Calculated properties

Calculations on nitrogen incorporated in place of oxygen in an amorphous oxide of In, Ga and Zn in the atomic ratio 2:1:2 (at an O site originally bonded to Zn at 2.01 Å, In at 2.08 Å, In at 2.19 Å, In at 2.24 Å, Fermi level at the conduction band minimum, against ½N2 and ½O2) with r2SCAN (remark: a learned potential made the glass; not checked against measurements, and a related check on crystals missed; a single hole may be bound too weakly; one site in one model) yield a formation energy of the defect in the 0 charge state of 4.71 eV.